Compound, Space group, Theory, Electronic DOS in a window of about ±0.4 eV centered on the Fermi energy [states/eV per atom]
NiLa, P6₃/mmc, sX-LDA, 0.895
SnNbAs, P4/nmm, SCAN, 0.308